First-principles data

Calculations on the 180° domain wall on (31-40) in wurtzite GaN (an IDB* with a kink every 3½ cells, whose step moves those kinks, at +4% biaxial strain across the polar axis) with r2SCAN+rVV10 (remark: this method missed its lab check) yield a dilatation normal to the domain wall of 6 pm.